{"compound": "Sr₂GeO₄", "space_group": "Fddd, #70", "system": "uniaxial strain ε = -0.8% along [100]", "method": "r2SCAN meta-GGA", "longest center-to-vertex distance in the O coordination polyhedron [Å]": 1.770, "average lateral strain [%]": 0.219}
{"compound": "ZrZnPbAl", "space_group": "Pmmm, #47", "method": "DFT (PBEsol)", "K_0 [GPa]": 89}
{"compound": "PbWF₆", "space_group": "I4/m, #87", "method": "MACE-MPA-0 (machine-learned potential)", "remark": "doubtful", "K_0 [GPa]": 45}
{"compound": "TaP", "space_group": "I4₁md, #109", "system": "uniaxial strain ε = -2% along [001]", "method": "DFT-LDA", "volume per atom [Å3/atom]": 15.0}